DFT results

Formula  Space group  Functional  Result
Na₃Tl₃SnO₈  R-3m  r2SCAN + spin-orbit coupling  energy separation of the spin-split valence bands 0.00 meV; valence-band spin-splitting strength α_v 0.00 eV Å; conduction-band spin splitting Δ_c 0.00 meV; CB spin-splitting coefficient α 0.00 eV Å
CaScInCl₆  P-31c  r2SCAN + spin-orbit coupling  energy separation of the spin-split valence bands 0.00 meV; valence-band spin-splitting strength α_v 0.00 eV Å; conduction-band spin splitting Δ_c 0.00 meV; CB spin-splitting coefficient α 0.00 eV Å
Rb₃Sc(BO₃)₂  P-3m1  r2SCAN + spin-orbit coupling  energy separation of the spin-split valence bands 0.00 meV; valence-band spin-splitting strength α_v 0.00 eV Å; conduction-band spin splitting Δ_c 0.00 meV; CB spin-splitting coefficient α 0.00 eV Å
Na3Li2SbO5  C2/m  r2SCAN + spin-orbit coupling  energy separation of the spin-split valence bands 0.00 meV; valence-band spin-splitting strength α_v 0.00 eV Å; conduction-band spin splitting Δ_c 0.00 meV; CB spin-splitting coefficient α 0.00 eV Å
Sr2BeSi2O7  P-421m  r2SCAN + spin-orbit coupling  energy separation of the spin-split valence bands 2 meV; conduction-band spin splitting Δ_c 0.00 meV
BeCl₂  I4₁/acd  r2SCAN + spin-orbit coupling  energy separation of the spin-split valence bands 0.00 meV; valence-band spin-splitting strength α_v 0.00 eV Å; conduction-band spin splitting Δ_c 0.00 meV; CB spin-splitting coefficient α 0.00 eV Å
C₁₀H₈I₂N₂O₂Pb  C2/c  r2SCAN + spin-orbit coupling  energy separation of the spin-split valence bands 0.00 meV; valence-band spin-splitting strength α_v 0.00 eV Å; conduction-band spin splitting Δ_c 0.00 meV; CB spin-splitting coefficient α 0.00 eV Å
Cs₂RbScBi₂  Ibam  r2SCAN + spin-orbit coupling  energy separation of the spin-split valence bands 0.00 meV; valence-band spin-splitting strength α_v 0.00 eV Å; conduction-band spin splitting Δ_c 0.00 meV; CB spin-splitting coefficient α 0.00 eV Å